GaMe3 adsorbed on α-cristobalite SiO2(101) with 4.9 Si-CH3 per nm², molecular adsorbate, areal density 0.61 nm⁻²
functional: r2SCAN+rVV10
net Bader charge of the adsorbate: 0.01 e
change in vacuum level on adsorption: 0.01 eV